Simulation summary

When KAlF4 in P4/mbm is calculated with DD-RSH-CAM, the computed DD-RSH-CAM minimum direct gap minus fundamental gap is 0.04 eV.